BaZn6Ga12 [R-3m]; r2SCAN; states at the Fermi level: 0.32 per eV per atom
Ce3Cu4Ge4 [Immm]; r2SCAN; states at the Fermi level: 0.65 per eV per atom
Zr2Ta3Ru [P63/mmc, no. 194]; r2SCAN; states at the Fermi level: 0.49 per eV per atom
CuTiVS4 [Pmma]; r2SCAN; states at the Fermi level: 0.26 per eV per atom
V12Al3Sn [Pmmm]; r2SCAN; states at the Fermi level: 1.04 per eV per atom
AuZnBi [R-3m, no. 166]; r2SCAN+rVV10; states at the Fermi level: 0.41 per eV per atom
Ca3Pt8Cu [R3m, no. 160]; r2SCAN; states at the Fermi level: 0.61 per eV per atom
Sc2In [P63/mmc, no. 194]; r2SCAN; states at the Fermi level: 0.88 per eV per atom
SrPd [Cmcm, no. 63]; r2SCAN; states at the Fermi level: 0.24 per eV per atom
Nb5Ir [Cmmm, no. 65]; r2SCAN; states at the Fermi level: 0.53 per eV per atom
Pt4AgBi [F-43m]; r2SCAN; states at the Fermi level: 0.75 per eV per atom
Sc2MgZr [R3m]; r2SCAN; states at the Fermi level: 0.83 per eV per atom
Ta6Mo5Ir [Immm, no. 71]; r2SCAN; states at the Fermi level: 0.50 per eV per atom
Sc2HfGaC [P4/mmm]; r2SCAN; states at the Fermi level: 0.36 per eV per atom
YMg3Ga2 [Immm, no. 71]; r2SCAN; states at the Fermi level: 0.38 per eV per atom
VPt12Zn3 [P4/mmm, no. 123]; r2SCAN; states at the Fermi level: 0.82 per eV per atom
Au4In [P21/c, no. 14]; r2SCAN; states at the Fermi level: 0.27 per eV per atom
Sc6PdPt5 [Cmmm, no. 65]; r2SCAN; states at the Fermi level: 0.55 per eV per atom
Sr2Ir4GeAs3 [P-4m2, no. 115]; r2SCAN; states at the Fermi level: 0.32 per eV per atom
ScMg3Ag [C2/m, no. 12]; r2SCAN; states at the Fermi level: 0.63 per eV per atom
ordered Ba1.5Sr0.5Zn [P4mm, no. 99]; r2SCAN+rVV10; states at the Fermi level: 0.89 per eV per atom
BaYCoMnO5 [Cm, no. 8]; r2SCAN+U; states at the Fermi level: 0.11 per eV per atom
Ti2WGa2 [P4/mbm, no. 127]; r2SCAN; states at the Fermi level: 0.56 per eV per atom
CaAuIn [Pnma, no. 62]; r2SCAN; states at the Fermi level: 0.38 per eV per atom
NaAg2RuBr8 [P2/m, no. 10]; r2SCAN+rVV10; states at the Fermi level: 0.47 per eV per atom
Sc2TiCo5Si2 [P4/mbm]; r2SCAN; states at the Fermi level: 0.21 per eV per atom
Ba2Fe5Ge4 [P-1, no. 2]; r2SCAN; states at the Fermi level: 0.34 per eV per atom
G-phase Ti6Co16Si7; r2SCAN; states at the Fermi level: 0.51 per eV per atom
Mg3Ag4 [R-3, no. 148]; r2SCAN; states at the Fermi level: 0.26 per eV per atom
Zr2Ga2Al [P4/mbm, no. 127]; r2SCAN; states at the Fermi level: 0.31 per eV per atom
Sr5Pt2Sn [I4/mcm, no. 140]; r2SCAN; states at the Fermi level: 0.53 per eV per atom
Ba3Zn3In8 [Immm, no. 71]; r2SCAN; states at the Fermi level: 0.29 per eV per atom